cubic LaYMg₄ (111) surface (space group F-43m)
functional: RPBE
adsorption energy of H by RPBE: -0.51 eV

monoclinic Cs₂Cd₂S₃ (010) surface (space group C2/m), atoms: as cut
functional: HSE06, as a correction to r²SCAN+rVV10
ionisation energy by HSE06: 4.85 eV
electron affinity by HSE06: 2.30 eV

rhombohedral Mg₂InTaO₆ (space group R3)
functional: DFT (r2SCAN)
bulk modulus: 159 GPa

Sc5C (space group C2/m)
functional: DFT (r2SCAN)
bulk modulus: 66 GPa